DFT results

InN3Sc2 (space group P-3m1), under uniaxial strain of +1% in the [0001] direction, other dimensions fixed | DFT-r2SCAN | E_strain 1.314 meV per atom | axial stress under uniaxial loading (tensile positive) 3.990 GPa
SrTa2S5O (space group Cm), +2% uniaxial strain along [001] | r2SCAN+rVV10 | E_strain 0.979 meV per atom | axial stress under uniaxial loading (tensile positive) 0.734 GPa
Cd3GaIn2P3Se3 (space group Cm), biaxial ε∥ = -0.8%, (010) plane | DFT-PBEsol | E_strain 1.148 meV per atom | average in-plane stress (tensile positive) -0.901 GPa
Mg2N4SiSn (space group I-42m), -4.5% axial strain in the [100] direction | PET-OMat-S+D3(BJ) (machine-learned potential) | E_strain 6.962 meV per atom | axial stress under uniaxial loading (tensile positive) -3.859 GPa
CGe3Si2Sn2 (space group Amm2), -4.5% axial strain in the [001] direction | DFT-PBEsol | E_strain 8.903 meV per atom | axial stress under uniaxial loading (tensile positive) -2.840 GPa
wurtzite AlN, +1.5% [1-100]/[11-20] shear strain | PBEsol+D3(BJ) | E_strain 0.858 meV per atom | tangential stress 1.759 GPa
Ba2LaO6Ta (space group R-3), under uniaxial strain of +2.4% in the [1-100] direction, other dimensions fixed | MACE-MPA-0 (machine-learned potential) | E_strain 5.157 meV per atom | axial stress under uniaxial loading (tensile positive) 4.317 GPa
Ba2BrN2 (space group C2/c), -2.4% axial strain in the [100] direction | PET-MAD-S 1.6 (machine-learned potential) | E_strain 1.835 meV per atom | axial stress under uniaxial loading (tensile positive) -0.957 GPa
CdCu2HfSe2Te2 (space group Fmm2), biaxial ε∥ = +1%, (001) plane | SevenNet-0 (machine-learned potential) | E_strain 0.620 meV per atom | average in-plane stress (tensile positive) 0.353 GPa
TiSiC2 (space group P-4m2), +2.4% uniaxial strain along [100] | DFT-PBEsol | E_strain 5.723 meV per atom | axial stress under uniaxial loading (tensile positive) 6.485 GPa
ordered Ge0.5Si0.5O2 (space group Cmmm), +1.5% [001]/[100] shear strain | LAK | E_strain 1.455 meV per atom | tangential stress 3.556 GPa
F2NiO2 (space group P-1), -2.4% axial strain in the [010] direction | rVV10 | E_strain 1.500 meV per atom | axial stress under uniaxial loading (tensile positive) -1.727 GPa